Computed values

When CuHf$_{2}$Sb$_{3}$ in P-4m2, #115 is calculated with DFT-PBEsol, the heat of formation is -0.4 eV per atom.

We ran MACE-MPA-0 (machine-learned potential) on Li$_{2}$CdSnBr$_{6}$ in R3, #146 ((10-10) biaxial strain, ε = +0.75%) and found that its softest optical mode frequency at q = 0 (negative if unstable) is 41.10 1/cm.